MgAl₂O₄(100) grown on AgGaS₂(101) was studied in r2SCAN+rVV10 with HSE06 band edges, where its ΔEv (film relative to the substrate) equals -2.71 eV and its ΔEc (film relative to the substrate) equals 2.29 eV.
Fm-3m K2PdCl6(100) on Fm-3m CaO(100) was studied in r2SCAN+rVV10 with HSE06 band edges, where its ΔEv (film relative to the substrate) equals -1.14 eV and its ΔEc (film relative to the substrate) equals -4.31 eV.